crystal	system	theory	remark	result
low-density amorphous InGaZnO4 (5.53 g/cm³)	O atom (bonded to 4 In; 3.64 Å from the defect) at interstitial H (charge +1; as a hydroxyl; nearest metals Ga at 2.4 Å, Ga at 2.5 Å, In at 2.7 Å, Ga at 2.8 Å and In at 3.5 Å)	DFT-r2SCAN	such values missed their lab check; a learned potential made the glass	C_Q(¹⁷O) 1.14 MHz; asymmetry parameter η of the electric field gradient tensor 0.51
gallium zinc oxide (amorphous, 1 Ga per 5 Zn)	O atom (bonded to 5 Zn; 2.91 Å from the defect) at an O vacancy (charge +2; the missing O was bonded to 4 Zn; nearest metals Zn at 2.1 Å, Zn at 2.3 Å, Zn at 2.3 Å, Zn at 2.4 Å and Zn at 2.9 Å)	HSE06 on r²SCAN geometries	such values missed their lab check; a learned potential made the glass	C_Q(¹⁷O) 2.63 MHz
amorphous indium gallium zinc oxide with an atomic ratio of In:Ga:Zn = 2:1:1	O atom (bonded to 2 Ga and 1 Zn; 3.89 Å from the defect) at interstitial H (charge +1; as a hydroxyl; nearest metals Zn at 2.3 Å, Ga at 2.4 Å, Zn at 2.9 Å, Zn at 3.0 Å and In at 3.0 Å)	HSE06 on r²SCAN geometries	such values missed their lab check; a learned potential made the glass; the structure isn't a minimum in HSE06	C_Q(¹⁷O) 5.05 MHz
amorphous indium gallium zinc oxide with an atomic ratio of In:Ga:Zn = 3:1:2	O atom (bonded to 2 In and 1 Zn; to 2 In and 2 Zn without the defect; 2.70 Å from the defect) at an O vacancy holding two H (charge +2; as one H on metal and a hydroxyl; the missing O was bonded to 1 In, 1 Ga and 2 Zn; nearest metals Zn at 1.7 Å, Ga at 2.0 Å, Zn at 2.1 Å, In at 3.0 Å and Ga at 3.4 Å)	HSE06 on r²SCAN geometries	such values missed their lab check; a learned potential made the glass; includes a lasting rearrangement of the glass	C_Q(¹⁷O) 4.26 MHz